When Na2Ca(SO4)2 in C2/c is calculated with DFT (r2SCAN), the √⟨u²⟩ per Cartesian component for Na at 0 K is 0.072 Å, the √⟨u²⟩ per Cartesian component for Ca at 0 K is 0.051 Å, the √⟨u²⟩ per Cartesian component for S at 0 K is 0.045 Å and the √⟨u²⟩ per Cartesian component for O at 0 K is 0.066 Å.
When In2GeS in I-42d is calculated with r2SCAN+rVV10, the √⟨u²⟩ per Cartesian component for In at 0 K is 0.044 Å, the √⟨u²⟩ per Cartesian component for Ge at 0 K is 0.045 Å and the √⟨u²⟩ per Cartesian component for S at 0 K is 0.054 Å.
When V4Al23 in P63/mmc is calculated with DFT (r2SCAN), the √⟨u²⟩ per Cartesian component for V at 0 K is 0.038 Å and the √⟨u²⟩ per Cartesian component for Al at 0 K is 0.053 Å.
When tetragonal AgZn₂AlTe₄ in I4̄2m is calculated with r2SCAN+rVV10, the √⟨u²⟩ per Cartesian component for Ag at 0 K is 0.051 Å, the √⟨u²⟩ per Cartesian component for Zn at 0 K is 0.051 Å, the √⟨u²⟩ per Cartesian component for Al at 0 K is 0.054 Å and the √⟨u²⟩ per Cartesian component for Te at 0 K is 0.040 Å.
When orthorhombic TaMn₂B₄ in Immm is calculated with DFT (r2SCAN), the √⟨u²⟩ per Cartesian component for Ta at 0 K is 0.024 Å, the √⟨u²⟩ per Cartesian component for Mn at 0 K is 0.036 Å and the √⟨u²⟩ per Cartesian component for B at 0 K is 0.052 Å.
We ran DFT (r2SCAN) on cubic ScZr₆N₈ in Fm3̄m and found that its √⟨u²⟩ per Cartesian component for Sc at 0 K is 0.036 Å, its √⟨u²⟩ per Cartesian component for Zr at 0 K is 0.033 Å and its √⟨u²⟩ per Cartesian component for N at 0 K is 0.051 Å.
When K2NiF4-type Ba₂SnO₄ is calculated with DFT (r2SCAN), the √⟨u²⟩ per Cartesian component for Ba at 0 K is 0.036 Å, the √⟨u²⟩ per Cartesian component for Sn at 0 K is 0.029 Å and the √⟨u²⟩ per Cartesian component for O at 0 K is 0.062 Å.
When BaCdO2 in Pnma is calculated with DFT (r2SCAN), the √⟨u²⟩ per Cartesian component for Ba at 0 K is 0.036 Å, the √⟨u²⟩ per Cartesian component for Cd at 0 K is 0.038 Å and the √⟨u²⟩ per Cartesian component for O at 0 K is 0.063 Å.
When NiSO4 in Cmcm is calculated with r2SCAN+U, the √⟨u²⟩ per Cartesian component for Ni at 0 K is 0.040 Å, the √⟨u²⟩ per Cartesian component for S at 0 K is 0.038 Å and the √⟨u²⟩ per Cartesian component for O at 0 K is 0.055 Å.
When orthorhombic BaTeS₃ in Pnma is calculated with r2SCAN+rVV10, the √⟨u²⟩ per Cartesian component for Ba at 0 K is 0.045 Å, the √⟨u²⟩ per Cartesian component for Te at 0 K is 0.039 Å and the √⟨u²⟩ per Cartesian component for S at 0 K is 0.061 Å.
When orthorhombic YbCoGe₂ in Cmcm is calculated with DFT (r2SCAN), the √⟨u²⟩ per Cartesian component for Yb at 0 K is 0.036 Å, the √⟨u²⟩ per Cartesian component for Co at 0 K is 0.044 Å and the √⟨u²⟩ per Cartesian component for Ge at 0 K is 0.043 Å.
When Sc2CuAl3 in R-3m is calculated with DFT (r2SCAN), the √⟨u²⟩ per Cartesian component for Sc at 0 K is 0.046 Å, the √⟨u²⟩ per Cartesian component for Cu at 0 K is 0.046 Å and the √⟨u²⟩ per Cartesian component for Al at 0 K is 0.051 Å.